DFT results

When LaIrGe2 [Cmcm] is calculated with r2SCAN meta-GGA, the interband ε2 (3 eV) is 10 and the interband ε2 (5 eV) is 9.7.
We ran r2SCAN+rVV10 on Sr10Bi3Sb3 [P-62m] and found that its shear modulus is 22.3 GPa, its Young's modulus is 54.5 GPa, its Poisson ratio is 0.22, its density is 5.24 g/cm³, its hydrostatic bulk modulus is 31.0 GPa and its universal anisotropy index is 0.56.
We ran r2SCAN meta-GGA on HfMn2Ni9 [P4/mmm, tetragonal] and found that its shear modulus is 94.0 GPa, its Young's modulus is 241 GPa, its Poisson ratio is 0.28, its density is 9.66 g/cm³, its hydrostatic bulk modulus is 186 GPa and its universal anisotropy index is 0.71.
When Rb4HgBr6 [R-3c, rhombohedral] is calculated with r2SCAN+rVV10, the energy above hull is 0.0 meV/atom, the cohesive energy is 2.79 eV/atom, the density is 4.33 g/cm³ and the formation energy with spin-orbit coupling is -1.612 eV/atom.